DFT results

HSE06 ΔSCF on r2SCAN+rVV10 geometries run on α-cristobalite SiO2(101) with 4.9 single silanols per nm², Zn atom (in C6H18HfN3OZn; bonded to O and N, and to 2 O of the surface) of the adsorbed product of the step Zn-O-H* + Hf(NMe2)4 → Zn-O-Hf(NMe2)3* + HNMe2 (earlier: ZnMe2 binds at O-H and loses Me as CH4, then H2O replaces the grafted group's Me with OH, releasing CH4), coverage 0.61 per nm² (remark: not checked against measurements; the product may have lower forms) finished: core-level Zn 2p3/2 binding-energy shift (relative to Zn bonded to 2 C in gaseous ZnMe2) = -1.14 eV